DFT results

formula  case  method  remark  d_min(In_ads-O_surf) [Å]  d_min(C_ads-Ti_surf) [Å]
InMe3 adsorbed on bare tetragonal SrTiO3(001), TiO2-ended  coverage 0.83 per nm², reacted: split into InCH3 (on O) and 2 × CH3 (on Ti), 2 In-C bonds opened  r²SCAN+rVV10  the real surface's reconstruction is left out  2.17  2.12